First-principles data

Within rev-vdW-DF2, CCHCH2CHCCHCHC(ads) on Pt(111) is found to have a shortest bond from adsorbate C to surface Pt of 1.95 Å and a longest C-C bond length within the adsorbate of 1.53 Å.